At the HSE06 level, Fe8CuLi16B7O32 [C2, #5] shows a density ρ of 3.28 g cm⁻³ and an E_hull (compound itself excluded from the hull) of 62 meV atom⁻¹.